Relaxed structures from a DFT study of Ga on Al's site next to Zn on Al's site in Al2O3 (R-3c)

They can include metastable forms, forms that only their symmetry keeps from distorting, and reference structures, such as a clean host or a free molecule. Many lattices were held, and may come from another functional. Learned potentials proposed many of the starting structures, and made any amorphous part.

A supercell with the defect (74 Al, 1 Ga, 114 O and 1 Zn atoms, net moment 1 μB), relaxed in HSE06:
190
Lattice="4.7596 10.9917 -4.3321 7.1393 -9.6178 -4.3321 -11.8989 -1.374 -4.3321" pbc="T T T"
Al 0.003 0.001 -11.075
Al -0.006 -2.749 -10.583
Al -2.379 1.371 -10.589
Al 2.382 1.384 -10.6
O -3.127 -2.866 -9.781
O 4.031 -1.26 -9.754
O -3.308 0.001 -9.755
O 1.464 0.015 -9.773
O 6.217 -0.002 -9.752
O -0.725 1.272 -9.756
O 4.035 1.267 -9.758
O 1.651 2.863 -9.751
O -0.928 4.127 -9.75
O -3.121 5.388 -9.758
O -3.117 -5.39 -9.749
O -0.921 -4.128 -9.745
O 1.647 -2.862 -9.74
O -0.726 -1.259 -9.743
O -3.108 2.86 -9.748
Al -4.77 -5.502 -8.907
Al 0.013 -5.507 -8.902
Al -2.403 -1.378 -8.904
Al 2.381 -1.358 -8.931
Al 7.137 -1.38 -8.909
Al -4.759 2.747 -8.902
Al 0 2.757 -8.908
Al 4.755 2.75 -8.909
Al -2.388 6.867 -8.908
Al -4.76 -8.244 -8.424
Al -2.404 -4.142 -8.443
Al 2.4 -4.133 -8.431
Al -4.774 0.008 -8.429
Al 0.004 0.024 -8.435
Al 4.777 0.01 -8.432
Al 9.515 -0.001 -8.42
Al -2.382 4.121 -8.424
Al 2.377 4.119 -8.425
Al -4.764 8.244 -8.42
O -1.768 -2.641 -7.651
O -3.838 -9.616 -7.59
O -6.411 -8.357 -7.582
O -1.657 -8.355 -7.585
O -4.035 -6.759 -7.582
O 0.725 -6.792 -7.576
O -6.232 -5.499 -7.587
O -1.458 -5.489 -7.576
O 3.317 -5.507 -7.583
O 0.8 -4.348 -7.589
O -4.054 -4.244 -7.591
O 5.489 -4.237 -7.585
O -6.424 -2.639 -7.588
O 3.107 -2.633 -7.577
O 7.862 -2.641 -7.591
O -3.896 -1.37 -7.612
O 5.68 -1.378 -7.591
O 10.44 -1.374 -7.581
O 1.013 -1.262 -7.606
O -6.422 -0.109 -7.585
O -1.644 -0.082 -7.607
O 3.149 -0.076 -7.587
O 7.861 -0.112 -7.589
O -4.033 1.491 -7.584
O 0.734 1.507 -7.587
O 5.495 1.495 -7.587
O 10.249 1.484 -7.581
O -6.219 2.746 -7.583
O 8.065 2.741 -7.58
O -1.458 2.754 -7.583
O 3.306 2.755 -7.584
O -4.031 4.013 -7.589
O 0.725 4.016 -7.584
O 5.488 4.011 -7.579
O -6.414 5.607 -7.581
O -1.659 5.606 -7.584
O 3.095 5.596 -7.562
O -3.843 6.868 -7.581
O 0.912 6.862 -7.571
O -6.412 8.13 -7.581
O -1.658 8.129 -7.585
O -4.029 9.73 -7.59
Zn -0.016 -2.74 -6.896
Al -4.771 -2.749 -6.751
Al -7.137 -6.875 -6.735
Al -2.379 -6.865 -6.739
Al 2.375 -6.873 -6.744
Al 4.76 -2.754 -6.748
Al 9.511 -2.744 -6.744
Al -7.142 1.376 -6.738
Al -2.379 1.381 -6.744
Al 2.384 1.396 -6.743
Al 7.139 1.37 -6.74
Al -4.766 5.49 -6.741
Al -0.007 5.493 -6.739
Al 4.751 5.492 -6.736
Al -2.383 9.617 -6.744
Al 2.38 -9.618 -6.258
Al -4.764 -5.493 -6.261
Al 0.001 -5.484 -6.251
Al 4.763 -5.508 -6.264
Al -7.142 -1.373 -6.262
Al 7.13 -1.373 -6.269
Al 2.415 -1.307 -6.315
Al -9.52 2.748 -6.259
Al -4.758 2.742 -6.26
Al 0 2.749 -6.261
Al 4.764 2.751 -6.259
Al -2.383 6.869 -6.262
Ga -2.361 -1.385 -6.193
Al 2.371 6.868 -6.247
Al 7.118 6.863 -6.235
O 4.028 -9.731 -5.412
O 1.651 -8.137 -5.41
O 6.412 -8.133 -5.413
O -0.924 -6.87 -5.415
O 3.839 -6.876 -5.413
O -3.114 -5.613 -5.414
O 1.659 -5.619 -5.407
O 6.41 -5.612 -5.417
O -5.507 -4.017 -5.42
O 4.036 -4.025 -5.413
O -8.069 -2.753 -5.424
O -3.339 -2.806 -5.395
O 6.209 -2.751 -5.423
O -10.252 -1.486 -5.412
O -5.493 -1.489 -5.417
O 4.033 -1.481 -5.428
O -7.873 0.109 -5.417
O 1.666 0.125 -5.413
O 6.397 0.115 -5.432
O -3.136 0.163 -5.398
O -10.442 1.374 -5.419
O -5.688 1.371 -5.419
O -0.92 1.376 -5.414
O 3.84 1.384 -5.414
O -7.871 2.635 -5.415
O -3.106 2.646 -5.419
O 1.652 2.643 -5.417
O 6.41 2.639 -5.416
O -5.481 4.224 -5.434
O -0.729 4.233 -5.418
O 4.029 4.233 -5.413
O -3.301 5.497 -5.415
O 1.452 5.495 -5.409
O 6.212 5.49 -5.408
O -0.735 6.756 -5.42
O 4.028 6.757 -5.411
O 1.646 8.355 -5.41
O 6.409 8.355 -5.41
O 3.834 9.616 -5.41
O -0.708 -4.052 -5.331
O 1.584 -2.707 -5.295
O -0.686 -1.467 -5.325
Al 4.763 -8.247 -4.572
Al -2.382 -4.147 -4.553
Al -9.523 0 -4.576
Al -4.777 0.001 -4.567
Al 0.017 0.02 -4.554
Al 4.758 0.005 -4.577
Al -2.375 4.119 -4.576
Al 2.378 4.124 -4.572
Al 4.754 8.242 -4.567
Al 2.424 -4.208 -4.53
Al 2.378 -6.9 -4.091
Al -4.768 -2.759 -4.09
Al -0.036 -2.756 -4.082
Al 4.766 -2.745 -4.11
Al -7.146 1.368 -4.092
Al -2.383 1.379 -4.085
Al 2.388 1.38 -4.094
Al 0 5.493 -4.094
Al 4.756 5.494 -4.087
O 3.093 -2.854 -3.277
O -4.033 -1.265 -3.253
O -6.219 -0.006 -3.253
O 3.299 0 -3.251
O 3.108 -5.403 -3.239
O 0.932 -4.127 -3.235
O -1.669 -2.865 -3.23
O 0.734 -1.27 -3.233
O -1.461 0.009 -3.232
O -4.035 1.262 -3.241
O 0.735 1.262 -3.248
O -1.644 2.857 -3.249
O 3.107 2.863 -3.248
O 0.921 4.12 -3.249
O 3.105 5.385 -3.248
Al -2.386 -1.372 -2.4
Al 2.373 -1.364 -2.399
Al 0.005 2.746 -2.406
Al -0.006 -0.004 -1.917
